Calculated properties

| Compound | Case | Functional | TS Bader partial charge on the reacting Ga atom [e] | TS Bader partial charge on the reacting P atom [e] | TS Bader partial charge on the reacting S atom [e] | TS Bader partial charge on the reacting Cl atom [e] |
|---|---|---|---|---|---|---|
| GaP(110) at zero adsorbate coverage | etch step SOCl2(g) → Cl (on 1 Ga) + SOCl (on 1 P) (SOCl2 breaking its S-Cl bond), lateral cell area of 1.25 nm² | r²SCAN+rVV10 | 0.96 | -0.80 | 1.62 | -0.41 |